Computed values

beta-silicon nitride, C-Ge pair (CSi–GeSi), spin magnetic moments of 1 and 0 μB in charge states -1 and -2, respectively; HSE06 + one-dimensional multiphonon theory (remark: such values missed their lab check badly, and real capture can be far faster); direct multiphonon capture cross-section at 300 K (electron capture at charge -1) 2.6e-16 cm²; direct multiphonon capture cross-section at 150 K (electron capture at charge -1) 3.8e-17 cm²; direct multiphonon capture cross-section at 450 K (electron capture at charge -1) 6.3e-16 cm²; direct multiphonon capture coefficient at 300 K (electron capture at charge -1) 3.6e-09 cm³/s; activation energy of the capture cross-section near 300 K (electron capture at charge -1) 0.06 eV
zeta-niobium(V) oxide, Ir on the Nb site (IrNb); HSE06 (remark: spin-orbit coupling matters here, and is left out; less sure for a partly filled d or f shell; a charge may not be stable; the host's gap is unsure); transition level above valence band (+3/+2) 0.81 eV; transition level below conduction band (+3/+2) 3.27 eV; transition level above valence band (+2/+1) 0.88 eV; transition level below conduction band (+2/+1) 3.20 eV; transition level above valence band (0/-1) 2.26 eV; transition level below conduction band (0/-1) 1.82 eV
bare Pt(111), surface Pt atom (bonded to 9 Pt, and to Co of the adsorbate; level with the adsorbate-free surface's top heavy atom; one of 2 alike) beside the adsorbed product of the step Co(C5H5)(CO)* → Co(C5H5)* + CO* (earlier: CoCp(CO)2 dissociates at its bond to CO), coverage 0.94 per nm²; r2SCAN ΔSCF on r2SCAN+rVV10 geometries (remark: its lab check passed, but had no case like this; the program warned about the relaxation's electronic state; the product may have lower forms); core-level Pt 4f7/2 binding energy (from the Fermi level, calibrated to one measured line) 71.09 eV; core-level Pt 4f7/2 binding-energy shift (relative to the substrate's own line) 0.03 eV; initial-state part of the Pt 4f7/2 shift (relative to the substrate's own line) -0.15 eV; final-state (screening) part of the Pt 4f7/2 shift (relative to the substrate's own line) 0.18 eV
gas-phase dissociative ionization e⁻ + MnCp(CO)(CNMe) → Mn(CO)(CNMe) + Cp⁺ + 2 e⁻, CNMe: methyl isocyanide; ωB97M-V//ωB97X-D3(BJ) (remark: not checked against measurements; far from the other functionals; a ground state's spin is unsure); thermochemical threshold energy at 0 K 12.06 eV
excess Zn atom in non-crystalline SrTiO3, net charge +2, mean of the cells; DD-PBE0 on r2SCAN geometries (remark: not checked against measurements; a learned potential made the glass); barrier to migrate 10 Å from its lowest site 1.81 eV
reaction Co(acac)3* → Co(acac)2* + acac* on Al/Co-terminated CoAl(110), acac: acetylacetonate; optB88-vdW//rev-vdW-DF2 (remark: this method puts whole depositions too far uphill; the program warned about an electronic state); reaction energy (each species adsorbed separately) -1.80 eV
Si(110) with a single hydrogen atom chemisorbed on each first-layer silicon atom, etch step (*Si)(*SiH)2Si• + Cl2(g) → (*Si)(*SiH)2SiCl + Cl(g) (the dangling bond taking Cl from Cl2), 1.25 nm² surface cell; HSE06-D3(BJ)//r2SCAN+rVV10 (remark: not checked against measurements; other bonds change too; without the halogen atom's spin-orbit coupling); reaction energy (from the separated reactants to the separated products) -1.63 eV; reaction energy (from the separated reactants to the adsorbed products, before desorption) -3.33 eV
non-crystalline GeSe2, reaction Se-Se + HCl → Se-Cl + H-Se of one molecule with one Se-Se bond, at one 2.34 Å bond picked for a low transition state and for a low product, with the attacked Se bonded to 1 Se and 1 Ge, and the leaving Se to 1 Se and 1 Ge at an angle of 101° to the bond; PBE0-D3(BJ) on r2SCAN+rVV10 geometries (remark: a learned potential made the glass; the attacked bond doesn't fully break); computed gap of the cell at Γ (in the product) 2.58 eV
H2O2/HF oxidation of the Si-H bond in the SiGe cluster model Si(GeH3)3-H, in water, one-step oxidation mechanism, with 3 additional explicit waters, etchant as a preformed complex at 1 M; ωB97M-V/C-PCM//B3LYP-D4 (remark: this method missed its lab check); Gibbs energy of the reactant complex relative to the separated reactants (25 °C) 39.6 kJ/mol; Gibbs energy of the transition state relative to the separated reactants (Si-O forms, H-O forms, Si-H breaks, O-O breaks and 4 H transfers, 25 °C) 149.1 kJ/mol; Gibbs energy of the product complex relative to the separated reactants (25 °C) -378.4 kJ/mol
H-covered GaAs(110) at a coverage of 17.7 H atoms/nm², starting from the clean surface, 1.35 nm² surface cell; r2SCAN+rVV10 (remark: a rebuilt layer, which a real surface needn't reach); mean Bader charge before the modification (lifted surface Ga bonded to 2 H of the added atoms) 0.68 e; mean Bader charge after the modification (lifted surface Ga bonded to 2 H of the added atoms) 1.04 e; mean length of the intact back bonds to As before the modification (lifted surface Ga bonded to 2 H of the added atoms) 2.417 Å; mean length of the intact back bonds to As after the modification (lifted surface Ga bonded to 2 H of the added atoms) 2.540 Å
amorphous oxide with a metal composition of In:Ga:Zn = 3:1:2, Zn atom (with a share of the trapped electrons; neighbours O at 1.99, 2.01 and 2.08 Å; nearest metal In at 2.69 Å; 1.78 Å from the defect) at an O vacancy holding one H (charge -1; as H on metal; the missing O was bonded to 1 In and 2 Zn; nearest metals Zn at 1.8 Å, In at 1.9 Å, Zn at 1.9 Å, In at 3.1 Å and Ga at 3.5 Å); r2SCAN ΔSCF (remark: not checked against measurements; a learned potential made the glass; it may ionize in a larger cell; metals trap two of the electrons, and in HSE06 such forms are almost never as stable as charge +1; without the cell's charged background, about 0.2 eV higher per unit of positive charge); core-level Zn 2p binding-energy shift (relative to its element's mean in the defect-free film) 0.15 eV
pristine Ir(111) slab, band of the symmetric Mo-F stretch of F bonded to Ir and Mo (mixed with the Ir-Mo stretch of Mo bonded to five F and Ir; skeletal bend at Mo bonded to five F and Ir; the lower in wavenumber of 2 such; one mode per cell) at the reacting site after the step MoF6 → MoF5* + F*, cell area 1.0 nm²; rev-vdW-DF2 (remark: the product may have lower forms); mean length of the stretching bonds 2.146 Å